Simulation summary

crystal  space group  system  theory  remark  result  experiment
Sc$_2$RhO$_5$  C2/c  -  r2SCAN  the magnetic order is undecided  maximum magnetic moment on an individual atom 0.47 μB; μ$_{0M}$ 0.13 T; absolute DOS spin polarization at E$_F$ 42 %; lowest energy among non-FM spin configurations, referenced to FM 0.0 meV per magnetic atom  -
cubic NdPd3H4  Fm-3m  -  r2SCAN+rVV10  -  crystal density 8.68 g cm⁻³; energy relative to competing phases 55 meV/atom; electronic DOS g(E$_F$) 0.34 per eV per atom  -
FeO2  P42/mnm  -  r2SCAN  -  formation enthalpy -1.33 eV/atom  -
Li3La3As4  I-43d  (110) surface  r2SCAN  -  γ$_{surf}$ 0.50 J/m2  -
Nb$_2$Mn  I4/mmm  double counting: fixed, bands: pbesol, kelvin: 600  PBEsol+DMFT at 600 K with a fixed double counting  -  share of the density of states projected onto magnetic ions at the poorer gap edge in dynamical mean-field theory (0 if there is no gap or a wide band sets it) 0.00 %  -
MgMn$_3$GeSe$_2$  P4/nmm  -  r2SCAN  -  shear modulus of elasticity 17 GPa; Young's modulus (Y) 40 GPa  -
Ti$_4$IrN$_3$  P6$_3$/mmc  -  r2SCAN  -  formation enthalpy -1.62 eV/atom  -
Ta$_2$O$_5$  C2/m  -  r2SCAN  -  crystal density 7.59 g cm⁻³; cohesive energy per atom 7.38 eV/atom  Ta2O5 (rhombic): density 8.2 g/cm³, cohesive energy 7.1745 eV per atom (0 K)
Sb$_2$Po$_2$S  R-3m  -  r2SCAN+D4  -  bulk modulus K 32 GPa  -
AuGeN  P2$_1$/m  -  the learned potential PET-MAD, at its own relaxed structure and not DFT's  -  equilibrium volume predicted by a machine-learned interatomic potential 14.96 Å3/atom; formation energy ΔE$_f$ with structures relaxed and evaluated by a machine-learned interatomic potential -0.002 eV/atom; ML-potential decomposition energy (negative if stable, all structures relaxed with the same potential) 89 meV/atom  -
AcIrP  P213  -  HSE06  -  calculated VBM–CBM gap 0.00 eV  -
GaAlV$_4$O$_8$  I-4m2  -  r2SCAN+U  -  cell volume per atom 10.3 Å3/atom  -
LiCaP  P6$_3$mc  -  r2SCAN  -  formation enthalpy -1.18 eV/atom  -
SrMo$_2$O$_4$  P2$_1$/m  -  r2SCAN  -  calculated min. direct gap 0.45 eV  -
Ta$_4$SnAs$_5$  Cm  -  r2SCAN+rVV10  -  formation enthalpy -0.49 eV/atom  -
spinel Sn$_3$N$_4$  Fd-3m  -  r2SCAN  -  crystal density 7.42 g cm⁻³; energy relative to competing phases 89 meV/atom; cohesive energy per atom 4.05 eV/atom  density 7.42 g/cm³ (γ, spinel)